Simulation summary

Task: estimate the GGA-PBEsol result for monoclinic FeCoPd<sub>4</sub>Ni<sub>5</sub> (Cm) (under biaxial strain of +3% in the (001) plane).
Answer: largest Co–ligand distance in the first coordination shell 2.720 angstrom and ε<sub>⊥</sub> (normal to the (001) plane) -2.861 %